Computed values

At the the learned potential PET-OMATPES level, LuThPt [Fmmm] shows a height above the crystal of the lowest other structure found, in a learned potential at its own relaxed structures of -118 meV per atom.
At the r2SCAN+rVV10 level, TlSrSe2 [R-3m] (no spin) shows a volume of 29.4 Å³ per atom.